With r2SCAN molecular dynamics, we obtain for one impact of a neutral 25 eV Kr atom on fluorinated monoclinic HfO2(-111) at a coverage of 18.3 F nm⁻² (incident along the surface normal, aim point 0.1 Å from the topmost Hf, trajectory 0.54 Å from F (1.8 Å above the top) and 0.10 Å from a top Hf, T = 0 K) (remark: one trajectory, not a mean) a highest recoil energy among the slab's fluorine atoms of 10.07 eV.